Simulation summary

RhNiSrGe₂ (P4/nmm)
functional: DFT-r2SCAN
main component Vzz of the EFG tensor at Ni: -3.40 ×10²¹ V/m²
asymmetry parameter of the electric field gradient at Ni: 0.00
modulus of the nickel nuclear quadrupole coupling e²Qq/h: 13.3 MHz
position of the highest-frequency peak in the nickel NQR spectrum: 6.67 MHz

C9H12BNO4 (P21)
functional: r2SCAN+rVV10 shifted to the HSE06 gap
static refractive index n(0): 1.75
high-frequency dielectric constant: 3.08
index of refraction n for 589 nm light: 1.79
long-wavelength Δn: 0.229
double refraction for 589 nm light: 0.261
Abbe number (νd): 27

Al₄Ni₂HfSc (Amm2)
functional: DFT-r2SCAN
3d orbital population per Sc atom (occupied states): 1.9
band center ε_3d − EF of occupied Sc states: -2.06 eV
5d orbital population per Hf atom (occupied states): 3.1
band center ε_5d − EF of occupied Hf states: -2.40 eV
3d orbital population per Ni atom (occupied states): 8.9
band center ε_3d − EF of occupied Ni states: -2.47 eV

Ba2ICl3 (P-4m2)
functional: r2SCAN+rVV10
electron effective mass for density of states calculations: 1.8 m₀
effective density of states in the conduction band at 300 K: 6e+19 cm^-3
ΔE to next CB: 0.00 eV
hole effective mass: 1.3 m₀
density-of-states mass md* for holes: 5.3 m₀
hole effective density of states (Nv) at 300 K: 3e+20 cm^-3